Ca3Sn2PbHg3O6Cl6 [Cm] / PBEsol (remark: doubtful) / harmonic average of the effective mass of holes over crystal directions: 1.069 mₑ
perovskite lanthanum indate / HSE06 / theoretical largest gap near E_F: 4.326 eV / theoretical HOMO-LUMO energy gap ΔE_HL: 4.326 eV
Ta-Fe-Sn compound Ta2Fe3Sn [P63/mmc], neutral missing Sn atom (VSn), 36-atom cell / HSE06 / density of states N(E) averaged over approximately E_F ± 0.4 eV: 0.634 states/eV per atom / spin polarization P close to the Fermi level: -1.73 % / total magnetization of the cell: 47.08 μB / largest atomic spin magnetic moment: 3.043 μB
manganese rhodium antimonide Mn2Rh3Sb [P-3m1], (10-10) surface plane, 15.0 Å film / SevenNet-0 (machine-learned potential) / surface energy σ: 1.6 J/m^2
Fe3SnGe [R-3m], (10-11) surface, 4.2 Å film / r²SCAN (remark: doubtful) / E_vac − E_F: 4.5 eV
chromium manganese telluride Cr3Mn3Te8 [R-3m], Fe substitutional on Mn (FeMn) (6-fold site), 1 in 6 / PBEsol / energy of substitution: 0.2 eV
ZrNbNO3 [P21], (100) surface plane, 5.0 Å film / WC / ionization energy: 6.7 eV
HfPdZn4 [P4/mmm], (110) surface, 10.6 Å film / HSE06 / E_vac − E_F: 4.3 eV